Simulation summary

alpha-quartz SiO2 (P3221), vanadium (V, which isn't a vacancy) on Si's site, charge -1, spin 1, about C2 symmetry, nucleus: O with 2 Si at 1.60 to 1.63 Å, 4.1 Å from the atom with the most spin, mean of 2 alike by r²SCAN on HSE06 geometries => ¹⁷O CQ -4.89 MHz, spin density integrated over the atom's Voronoi cell 0.001 electrons
θ-aluminium oxide (No. 12), V_O, charge -1, spin 1/2, on the O site with 3 Al at a mean 1.79 Å, about Cs symmetry, nucleus: O with 4 Al at 1.88 to 1.98 Å, 4.4 Å from the atom with the most spin, mean of 2 alike by r²SCAN on HSE06 geometries => ¹⁷O CQ -0.43 MHz, spin density integrated over the atom's Voronoi cell 0.032 electrons
rutile TiO2 (P42/mnm), Al on Ti's site, charge 0, spin 1/2, about C1 symmetry, nucleus: O with 2 Ti at 1.92 to 1.94 Å and 1 Al at 1.94 Å, 2.7 Å from the atom with the most spin by PBEsol on HSE06 geometries (remark: the sign means little, as η is near 1) => ¹⁷O CQ 1.12 MHz
wurtzite zinc(II) oxide, V_Zn–V_O, charge +2, spin 1, about Cs symmetry, nucleus: O with 3 Zn at 1.90 to 1.91 Å, 3.38 Å from the atom with the most spin by r²SCAN on HSE06 geometries => ¹⁷O CQ 1.43 MHz, spin density integrated over the atom's Voronoi cell 0.143 electrons
monoclinic indium gallium zinc oxide (No. 10), V_Ga–Si_Ga, Ga and Zn ordered in rows, charge -1, spin 1/2, about C1 symmetry, nucleus: O with 1 Ga at 1.89 Å and 1 Zn at 2.00 Å, with the most spin by r²SCAN on HSE06 geometries (remark: this charge is never the stable one) => ¹⁷O CQ -10.3 MHz, spin density integrated over the atom's Voronoi cell 0.658 electrons
C-type yttrium(III) oxide, V_Y, charge +1, spin 1, on the Y site with 6 O at a mean 2.28 Å, about C1 symmetry, nucleus: O with 3 Y at 2.28 to 2.40 Å, with the most spin by r²SCAN on HSE06 geometries (remark: the state is in doubt) => ¹⁷O CQ -14.3 MHz, spin density integrated over the atom's Voronoi cell 0.781 electrons
beta-gallia (No. 12), H_i–Fe_Ga, charge +1, spin 5/2, on the Ga site with 6 O at a mean 2.00 Å, about Cs symmetry, nucleus: O with 1 H at 1.05 Å, 2 Ga at 1.93 Å and 1 Fe at 2.16 Å, 2.16 Å from the atom with the most spin by r²SCAN on HSE06 geometries => ¹⁷O CQ 2.03 MHz, spin density integrated over the atom's Voronoi cell 0.054 electrons
monoclinic HfO2 (P21/c), interstitial Fe, charge +1, spin 3/2, about Ci symmetry, nucleus: O with 1 Fe at 2.01 Å and 3 Hf at 2.09 to 2.18 Å, 2.01 Å from the atom with the most spin, mean of 2 alike by HSE06 hybrid DFT (remark: the sign means little, as η is near 1) => ¹⁷O CQ -1.26 MHz, EFG asymmetry parameter η 0.91
argutite (germanium oxide), H_i–V_Ge, charge -2, spin 1/2, about Cs symmetry, nucleus: O with 3 Ge at 1.87 to 1.91 Å, 2.66 Å from the atom with the most spin, mean of 2 alike by r²SCAN on HSE06 geometries => ¹⁷O CQ 7.33 MHz, spin density integrated over the atom's Voronoi cell 0.024 electrons
monoclinic zirconium oxide, H_i, charge 0, spin 1/2, about C1 symmetry, nucleus: O with 4 Zr at 2.15 to 2.29 Å, 2.15 Å from the atom with the most spin by HSE06 hybrid DFT (remark: this charge is never the stable one; the sign means little, as η is near 1) => ¹⁷O CQ 0.34 MHz, EFG asymmetry parameter η 0.98
antiferrodistortive strontium titanium oxide, Al_Ti, charge 0, spin 1/2, about C1 symmetry, nucleus: O with 1 Al at 1.90 Å, 1 Ti at 1.96 Å and 4 Sr at 2.75 to 2.78 Å, 2.61 Å from the atom with the most spin by HSE06 hybrid DFT (remark: this charge is never the stable one; some of the distortion may be the host's own; the sign means little, as η is near 1) => ¹⁷O CQ 2.09 MHz, EFG asymmetry parameter η 0.98
tetragonal hafnium orthosilicate (No. 141), V_O, charge +1, spin 1/2, about Cs symmetry, nucleus: O with 1 Si at 1.61 Å and 2 Hf at 2.13 to 2.29 Å, 1.61 Å from the atom with the most spin, mean of 2 alike by r²SCAN on HSE06 geometries (remark: this charge is never the stable one) => ¹⁷O CQ -2.94 MHz, spin density integrated over the atom's Voronoi cell 0.054 electrons
HfZrO4 (Pc), C on O's site, polar orthorhombic phase, Hf and Zr in alternate (001) planes, charge +3, spin 1/2, on the O site with 2 Hf and 2 Zr at a mean 2.19 Å, about C1 symmetry, nucleus: O with 1 C at 1.38 Å, 2 Zr at 2.16 to 2.48 Å and 1 Hf at 2.29 Å, 1.38 Å from the atom with the most spin by r²SCAN on HSE06 geometries => ¹⁷O CQ -6.61 MHz, spin density integrated over the atom's Voronoi cell 0.086 electrons
tetragonal zirconium orthosilicate (No. 141), V_O, charge -1, spin 1/2, about Cs symmetry, nucleus: O with 1 Si at 1.64 Å and 2 Zr at 2.11 to 2.25 Å, 2.25 Å from the atom with the most spin by r²SCAN on HSE06 geometries => ¹⁷O CQ -3.19 MHz, spin density integrated over the atom's Voronoi cell 0.022 electrons